DFT results

[r²SCAN-D4//ωB97X-D3(BJ)] gaseous In(CH2tBu)Cl2, name: dichloro(neopentyl)indium (remark: not checked against measurements; the ion is at best metastable): adiabatic IE = 8.88 eV
[ωB97M-V//ωB97X-D3(BJ)] gaseous CF2SO2OH (remark: not checked against measurements): adiabatic IE = 8.91 eV
[CCSD(T)//ωB97X-D3(BJ)] gaseous IrF3(OH), name: trifluoro(hydroxo)iridium (remark: not checked against measurements; a ground state's spin is unsure): adiabatic IE = 11.20 eV
[r²SCAN-D4//ωB97X-D3(BJ)] gaseous AsCl2(NEt2), name: dichloro(diethylamino)arsine (remark: not checked against measurements; the ion is at best metastable): adiabatic IE = 7.97 eV
[B2GP-PLYP-D3(BJ)//ωB97X-D3(BJ)] gaseous ZrF(OH), name: fluoro(hydroxo)zirconium (remark: not checked against measurements; a ground state's spin is unsure): adiabatic IE = 6.66 eV, electron affinity (vertical) = 0.73 eV, adiabatic electron affinity (EA_a) = 0.83 eV
[PBE0-D3(BJ)//ωB97X-D3(BJ)] gaseous InMe2(OtBu), name: (tert-butoxo)dimethylindium (remark: not checked against measurements): adiabatic IE = 7.86 eV, adiabatic electron affinity (EA_a) = 0.53 eV, vertical electron detachment energy of the anion = 1.35 eV
[r²SCAN-D4//ωB97X-D3(BJ)] gaseous AlCl2, name: aluminium dichloride: adiabatic IE = 7.96 eV
[CCSD(T)//ωB97X-D3(BJ)] gaseous ZrClBr2, name: dibromochlorozirconium (remark: not checked against measurements): adiabatic IE = 7.76 eV, electron affinity (vertical) = 1.42 eV
[PBE0-D3(BJ)//ωB97X-D3(BJ)] gaseous SnF2(NH2), name: amidodifluorotin (remark: not checked against measurements; a structure keeps a stray imaginary mode): adiabatic IE = 8.83 eV
[B2GP-PLYP-D3(BJ)//ωB97X-D3(BJ)] gaseous Ni(dmap)2, name: bis(1-dimethylamino-2-propoxo)nickel (remark: not checked against measurements): adiabatic IE = 6.24 eV, adiabatic electron affinity (EA_a) = 0.52 eV, vertical electron detachment energy of the anion = 1.03 eV
[r²SCAN-D4//ωB97X-D3(BJ)] gaseous AlI3, name: aluminium triiodide: adiabatic IE = 9.19 eV
[CCSD(T)//ωB97X-D3(BJ)] gaseous IrO3, name: iridium trioxide (remark: not checked against measurements; spin-contaminated): adiabatic IE = 10.14 eV, electron affinity (vertical) = 2.87 eV, adiabatic electron affinity (EA_a) = 3.20 eV
[ωB97M-V//ωB97X-D3(BJ)] gaseous N, name: nitrogen atom (remark: not checked against measurements): adiabatic IE = 14.53 eV
[PBE0-D3(BJ)//ωB97X-D3(BJ)] gaseous BaI, name: barium monoiodide (remark: not checked against measurements; the ion may have a lower form; the neutral has a lower form): adiabatic IE = 5.03 eV
[B2GP-PLYP-D3(BJ)//ωB97X-D3(BJ)] gaseous Pd(O2CH), name: (formato)palladium (remark: not checked against measurements; spin-contaminated): adiabatic IE = 9.19 eV
[ωB97M-V//ωB97X-D3(BJ)] gaseous SiCl3CHSiCl3 (remark: not checked against measurements): IE_ad (rearranged cation structure) = 8.67 eV
[ωB97M-V//ωB97X-D3(BJ)] gaseous CH3C(CH2)CCH2 (remark: not checked against measurements): adiabatic IE = 7.20 eV
[r²SCAN-D4//ωB97X-D3(BJ)] gaseous CF3OCF3, name: bis(trifluoromethyl) ether: adiabatic IE = 12.55 eV
[ωB97M-V//ωB97X-D3(BJ)] gaseous Ti(NCO)3, name: tris(isocyanato)titanium (remark: not checked against measurements): adiabatic IE = 8.43 eV
[ωB97M-V//ωB97X-D3(BJ)] gaseous PH(OtBu), name: (tert-butoxo)hydridophosphorus (remark: not checked against measurements): adiabatic IE = 7.28 eV
[CCSD(T)//ωB97X-D3(BJ)] gaseous NiCl(NH2), name: amidochloronickel (remark: not checked against measurements; a ground state's spin is unsure): adiabatic IE = 9.57 eV
[ωB97M-V//ωB97X-D3(BJ)] gaseous Sb(CF3)Cl, name: chloro(trifluoromethyl)antimony (remark: not checked against measurements): adiabatic IE = 8.75 eV
[CCSD(T)//ωB97X-D3(BJ)] gaseous C2H5, name: ethyl radical: adiabatic IE = 8.09 eV
[r²SCAN-D4//ωB97X-D3(BJ)] gaseous BMe2(NH2), name: aminodimethylborane (remark: not checked against measurements): adiabatic IE = 9.32 eV
[PBE0-D3(BJ)//ωB97X-D3(BJ)] gaseous CoF(NH2), name: amidofluorocobalt (remark: not checked against measurements; a ground state's spin is unsure): adiabatic IE = 9.14 eV
[ωB97M-V//ωB97X-D3(BJ)] gaseous ZnMe(iBu), name: isobutyl(methyl)zinc (remark: not checked against measurements): adiabatic IE = 8.35 eV
[r²SCAN-D4//ωB97X-D3(BJ)] gaseous CS2, name: carbon disulfide: adiabatic IE = 10.02 eV
[ωB97M-V//ωB97X-D3(BJ)] gaseous BuPO3H2, name: butylphosphonic acid (remark: not checked against measurements): IE_ad (rearranged cation structure) = 8.54 eV
[ωB97M-V//ωB97X-D3(BJ)] gaseous InH2(PMe3), name: dihydrido(trimethylphosphine)indium (remark: not checked against measurements): adiabatic IE = 5.22 eV
[r²SCAN-D4//ωB97X-D3(BJ)] gaseous ZrBr4, name: zirconium tetrabromide (remark: not checked against measurements): adiabatic IE = 10.20 eV, electron affinity (vertical) = 1.19 eV, adiabatic electron affinity (EA_a) = 1.69 eV, vertical electron detachment energy of the anion = 2.04 eV
[ωB97M-V//ωB97X-D3(BJ)] gaseous PH2I, name: iodophosphine (remark: not checked against measurements): adiabatic IE = 9.27 eV, electron affinity (vertical) = -0.01 eV, adiabatic electron affinity (EA_a) = 1.18 eV, vertical electron detachment energy of the anion = 2.36 eV
[ωB97M-V//ωB97X-D3(BJ)] gaseous GeCl(py), name: chloro(pyridine)germanium (remark: not checked against measurements): adiabatic IE = 5.76 eV